Q: What does PET-OMAD-S (machine-learned potential) give for PbSnGeSi (Pmm2)?
A: The E_mix (ref. Sn2GeSi and Pb2GeSi, both Pmm2) is 11.56 meV/atom.